Calculated properties

Sr$_2$Ru$_4$Ge$_2$AsP (Amm2), +2% biaxial strain in the (100) plane, other dimensions held by MACE-MPA-0 (machine-learned potential) => energy relative to the unstrained cell 7.978 meV/atom, mean in-plane stress, positive in tension 3.155 GPa